Q: What does r2SCAN molecular dynamics give for the recoil ejection of Cl from the surface of a-InGaZnO$_{4}$ dosed with 3.4 HCl per nm², starting from the bare surface (Cl atom 0.01 Å below the topmost atom, with 1 Cl-In bond to the surface, 4.921 eV recoil along the outward surface normal, 1.16 nm² cell, 0 K, single trajectory) (remark: the fragment may still share charge with the slab where its flight was stopped; a learned potential made the glass)?
A: The greatest force pulling the Cl back is 1.87 eV/Å, the rise of the Cl at the greatest force is 0.80 Å, the angle of its flight from the normal (as the Cl comes clear) is 25 degrees, the kinetic energy of its lateral motion (as the Cl comes clear) is 0.26 eV, the kinetic energy of the slab (as the Cl comes clear) is 0.23 eV and the largest displacement in the slab (as the Cl comes clear) is 0.63 Å.

Q: What does r2SCAN molecular dynamics give for the recoil ejection of Cl from the surface of Cl-passivated Si(111) (one Cl per top-layer Si) (one run with a 6.139 eV kick on the outermost Cl atom, surface bond count 1 (Cl-Si), 50° from the outward normal at a random open azimuth, 1.15 nm² surface cell at 0 K)?
A: The greatest force pulling the Cl back is 2.64 eV/Å, the rise of the Cl at the greatest force is 0.43 Å, the angle of its flight from the normal (as the Cl comes clear) is 43 degrees, the kinetic energy of its lateral motion (as the Cl comes clear) is 0.42 eV, the kinetic energy of the slab (as the Cl comes clear) is 0.74 eV and the largest displacement in the slab (as the Cl comes clear) is 0.65 Å.